We ran r2SCAN+U on AlMn3O6 (space group #2) and found that its nearest neighbours (Al–O) is 1.78 Å and its nearest neighbours (Mn–O) is 1.82 Å.
We ran r2SCAN meta-GGA on Zn2AgSr5 (space group #140) and found that its nearest neighbours (Zn–Zn) is 2.52 Å, its nearest neighbours (Sr–Zn) is 3.34 Å and its nearest neighbours (Sr–Ag) is 3.51 Å.
We ran r2SCAN meta-GGA on TiPu3Li4S8 (space group #12) and found that its nearest neighbours (Ti–S) is 2.57 Å, its nearest neighbours (Li–S) is 2.68 Å and its nearest neighbours (Pu–S) is 2.76 Å.
When MnRbS2 (space group #15) is calculated with r2SCAN+rVV10, the nearest neighbours (Mn–S) is 2.18 Å and the nearest neighbours (Rb–S) is 3.40 Å.
When Cr2AlBaO8 (space group #1) is calculated with r2SCAN+U, the nearest neighbours (Cr–O) is 1.62 Å, the nearest neighbours (Al–O) is 1.85 Å and the nearest neighbours (Ba–O) is 2.80 Å.
When Ba3PS (space group #11) is calculated with r2SCAN+rVV10, the nearest neighbours (Ba–S) is 3.12 Å and the nearest neighbours (Ba–P) is 3.15 Å.
We ran r2SCAN meta-GGA on Ca3NS (space group #15) and found that its nearest neighbours (Ca–N) is 2.40 Å and its nearest neighbours (Ca–S) is 2.71 Å.
When MgSc4C2Se (space group #187) is calculated with r2SCAN meta-GGA, the nearest neighbours (Sc–C) is 2.30 Å, the nearest neighbours (Sc–Se) is 2.73 Å and the nearest neighbours (Mg–Mg) is 3.42 Å.
We ran r2SCAN+rVV10 on LiBa2Pt (space group R3m) and found that its nearest neighbours (Li–Pt) is 2.61 Å, its nearest neighbours (Ba–Pt) is 3.33 Å and its nearest neighbours (Li–Ba) is 3.34 Å.
When CuPtZr2 (space group #38) is calculated with r2SCAN meta-GGA, the nearest neighbours (Pt–Cu) is 2.70 Å, the nearest neighbours (Zr–Cu) is 2.78 Å and the nearest neighbours (Zr–Pt) is 2.79 Å.
When Al2ZnLa2 (space group #12) is calculated with r2SCAN meta-GGA, the nearest neighbours (Zn–Al) is 2.62 Å and the nearest neighbours (La–Al) is 3.24 Å.
We ran r2SCAN+U on KCoSe2O8 (space group #12) and found that its nearest neighbours (Co–O) is 1.96 Å.
We ran r2SCAN+rVV10 on PaSe4Br6 (space group #2) and found that its nearest neighbours (Se–Se) is 2.35 Å and its nearest neighbours (Pa–Br) is 2.67 Å.
We ran r2SCAN meta-GGA on Co3CrS4 (space group Cm) and found that its nearest neighbours (Cr–S) is 2.21 Å and its nearest neighbours (Co–S) is 2.24 Å.
We ran r2SCAN meta-GGA on Pd4Ni3Cr (space group #12) and found that its nearest neighbours (Ni–Pd) is 2.59 Å and its nearest neighbours (Cr–Pd) is 2.64 Å.
We ran r2SCAN+rVV10 on Sr4PSe2 (space group #63) and found that its nearest neighbours (Sr–Se) is 3.03 Å and its nearest neighbours (Sr–P) is 3.09 Å.